First-principles data

α-cristobalite SiO2(101) surface with 4.9 single silanol groups per nm², adsorbed product of the step O-H* + O-SiCl3* → (O)2SiCl2* + HCl (earlier: SiCl4 binds at O-H and loses Cl as HCl), coverage 0.61 per nm² | r2SCAN on r2SCAN+rVV10 geometries (remark: the product may have lower forms) | vacuum-level shift upon adsorption (vs. the adsorbate-free surface) 0.01 eV
ordered Hf0.5Zr0.5O2 in Cmmm, No. 65, Ag dopant on a Zr site | DFT-r2SCAN (remark: the spin is unsure) | unpaired electron count at charge +1 0.0 | unpaired electron count at charge 0 1 | unpaired electron count at charge -1 2 | unpaired electron count at charge -2 1 | unpaired electron count at charge -3 0.0 | Ag site-projected magnetic moment inside the PAW augmentation sphere, defect charge 0 0.36 μ_B
amorphous In-Ga-O with In:Ga = 1:5, O atom (bonded to 3 Ga; 2.56 Å from the defect) at an O vacancy holding one H (charge -1; as H on metal; the missing O was bonded to 3 Ga; nearest metals Ga at 1.8 Å, Ga at 1.8 Å, Ga at 2.0 Å, Ga at 3.3 Å and Ga at 3.6 Å) | HSE06 on r2SCAN geometries (remark: such values missed their lab check; a learned potential made the glass; metals trap two of the electrons, and in HSE06 such forms are almost never as stable as charge +1) | nuclear quadrupole coupling constant C_Q of ¹⁷O 5.79 MHz
AlH(CH3)2I* → Al(CH3)2I* + H* step on the (101) face of Al/Cu-terminated θ-CuAl2 | rev-vdW-DF2 (remark: this method puts whole depositions too far uphill; a bond is so stretched that an adsorbate may be little more than its pieces; an adsorbate has partly split) | energy of reaction with all species adsorbed separately 0.01 eV
wurtzite AlN in P63mc, B on Al's site next to interstitial N, charge -1, Cs symmetry, local vibrational mode: the highest of 3, shared by the defect's N and B | RPBE at r2SCAN's lattice | mode frequency (harmonic) 1174 cm-1
Si in Fd-3m, No. 227, periodically ordered alloy containing 1 N_Si per 16 Si lattice sites, neutral Si15N cell of symmetry R3m, in shear on (111) along [11-2], other stresses relaxed | RPBE (remark: the cell distorts with no load, and only one orientation of that was followed) | Cauchy shear stress at 1.4% shear strain 0.60 GPa | Cauchy shear stress at 3.5% shear strain 1.42 GPa | Cauchy shear stress at 7% shear strain 2.65 GPa | Cauchy shear stress at 8.8% shear strain 3.17 GPa | Cauchy shear stress at 10.5% shear strain 3.63 GPa | Cauchy shear stress at 12.2% shear strain 3.96 GPa
(V_N + O) near the interface of GaN(1-100) with overlying SiO2, 0.5 Å into the GaN from interface 1 | DFT-r2SCAN (remark: one site in one model; the defect moves or rebonds away from this site; includes a wider rearrangement of the stack; not checked against measurements) | O binding energy Eb (free-atom reference, EF at the GaN VBM, positive = bound) 5.42 eV
Rh(CH2CHCH2) adsorbate on RhSi(011) in the MnP structure type (axis setting b < a < c), Si-terminated and precovered with 15.2 Si atoms per nm², 1.58 nm² cell | optB88-vdW//rev-vdW-DF2 (remark: the same calculation in rev-vdW-DF2 missed its lab check on clean surfaces) | reaction energy of formation from solid rhodium, gaseous CH4 and gaseous H2 1.47 eV | adsorption energy difference from the bare surface (positive if weaker) -0.58 eV
β-Ga2O3 in C2/m, No. 12, S dopant on an O site, charge +2, at a 3-fold site of O, C1 symmetry, atom: the defect's S, with 1 O and 3 Ga as neighbours | RPBE at r2SCAN's lattice | ωE (stiffest axis, all other atoms clamped) 439 cm-1
single Au atom adsorbed on Rh(111) at a biaxial strain of −1.5% | transition-state theory on RPBE with PBEsol's prefactor (remark: not checked against measurements) | Γ_hop per path in the easiest direction at 25 °C 2.1e+10 s⁻¹ | Γ_hop per path in the easiest direction at 100 °C 4.7e+10 s⁻¹
BaF2(111), reaction Ba* + 2 F* + 2 C2H6(g) → Ba vacancy + Ba(C2H5)2(g) + 2 HF(g) at a top Ba atom (originally bonded to 7 F), 1.48 nm² cell | RPBE//r2SCAN+rVV10 (remark: r2SCAN+rVV10 missed its lab check on which materials etch) | overall ΔE per removed atom 10.13 eV
gaseous Co(OMe)2, name: dimethoxocobalt | binary-encounter-Bethe (BEB) theory on G0W0 levels//ωB97X-D3(BJ) (remark: not checked against measurements) | electron-impact TICS at 70 eV 13.2 Å² | electron-impact TICS at 100 eV 13.4 Å² | electron-impact TICS at 200 eV 11.5 Å² | electron-impact TICS at 500 eV 7.32 Å² | electron-impact TICS at 1000 eV 4.60 Å²
amorphous In-Zn-O with In:Zn = 1:3, O atom (bonded to 2 In and 2 Zn; 3.18 Å from the defect) at interstitial H (charge -1; as a hydroxyl; nearest metals Zn at 2.3 Å, Zn at 2.4 Å, Zn at 2.5 Å, Zn at 2.5 Å and Zn at 2.5 Å) | DFT-r2SCAN (remark: not checked against measurements; a learned potential made the glass; it may ionize in a larger cell; metals trap two of the electrons, and in HSE06 such forms are almost never as stable as charge +1; without the cell's charged background, about 0.2 eV higher per unit of positive charge; with the core hole its sign may differ) | initial-state chemical shift of the O 1s binding energy from its mean in the defect-free film 0.27 eV | initial-state ΔBE(O 1s) vs. the same atom without the defect 0.13 eV
gaseous PdCp2, name: bis(cyclopentadienyl)palladium | G0W0@ωB97X-D3(BJ)//ωB97X-D3(BJ) (remark: not checked against measurements; a ground state's spin is unsure) | IE of occupied level 1, numbered from the top with degenerate levels merged 6.3 eV | IE of occupied level 2, numbered from the top with degenerate levels merged 8.2 eV | IE of occupied level 3, numbered from the top with degenerate levels merged 8.8 eV | IE of occupied level 4, numbered from the top with degenerate levels merged 9.3 eV | IE of occupied level 5, numbered from the top with degenerate levels merged 9.9 eV | IE of occupied level 6, numbered from the top with degenerate levels merged 9.9 eV
V2N in P-31m, No. 162, vacancy-mediated migration of Mg, on V's site, paired with a vacancy of V, rich limits set by the pure elements or spontaneous vacancies, ignoring other compounds | PBEsol on r2SCAN geometries (remark: the same calculation in r2SCAN missed its lab check; diffusion in real samples may be far faster) | V-rich activation energy for diffusion via equilibrium vacancies 5.58 eV | N-rich activation energy for diffusion via equilibrium vacancies 3.89 eV
TiO2 (anatase, 16 f.u.) with Ti partially replaced by 1 In and 1 P, lowest arrangement found, stress-free, space group Pm, the ideal anatase cell's axes a ≤ b | DFT (LDA) (remark: the same calculation in r2SCAN+rVV10 missed its lab check; the cell is polar, so this may be a frozen ferroelectric's response) | soft-mode wavenumber along a 38 cm-1 | polar soft-mode frequency ωSM along b 35 cm-1 | soft-mode frequency along the c axis 309 cm-1 | relative contribution of the soft mode to the lattice dielectric constant along a 0.11 | relative weight of the soft mode in the phonon part of the permittivity (E ∥ b) 0.41 | relative weight of the soft mode in the phonon part of the permittivity (E ∥ c) 0.13